Calculated properties

* single iridium adatom at the B-type step edge, with its triangular microfacet, on ruthenium (0001): transition-state theory on RPBE with PBEsol's prefactor (remark: the same calculation in r2SCAN+rVV10 missed its lab check on barriers) rate per path of hopping on the terrace (25 °C) 510 s⁻¹, rate per path of hopping on the terrace (100 °C) 46000 s⁻¹, rate per path of hopping on the terrace (250 °C) 7.8e+06 s⁻¹, rate per path of hopping on the terrace (400 °C) 1.3e+08 s⁻¹
* polar orthorhombic (Pca21) HfO2 with Ca on 3.12% of the cation sites and compensating vacancies on 1.56% of the O sites, (001) film at +1% biaxial strain, one quasi-random Hf31CaO63 cell, uniform polarization reversal with oxygen crossing the cation planes, through Pbcm: r2SCAN (remark: not checked against measurements) switching barrier 182.4 meV per formula unit, energy of the reversed state relative to the start, with the dopants left in place -0.1 meV per formula unit, spontaneous polarization (half the charge switched along c) 68.9 μC/cm²
* gas-phase dissociation Mo(NtBu)Me⁻ → MoMe + NtBu⁻: ωB97M-V//ωB97X-D3(BJ) (remark: not checked against measurements) dissociation energy at 0 K 4.78 eV
* low-density amorphous InGaZnO4 (5.24 g/cm³), O atom (neighbours Ga at 1.86 Å (which has 4 O), Ga at 1.86 Å (4 O), In at 2.11 Å (5 O)), defect-free, melt-quenched sample 1, broadened by 1 eV, energy scale aligned to the experimental peak of ZnO: r2SCAN with half a core hole (remark: such values missed their lab check; a learned potential made the glass) onset of the O K-edge absorption (where the cross-section reaches 0.25 Mb) 532.31 eV, centroid of the O K-edge absorption (over 528 to 548 eV) 539.16 eV, peak energy of the O K-edge absorption (1st of 2 peaks) 534.5 eV, peak energy of the O K-edge absorption (2nd of 2 peaks) 538.5 eV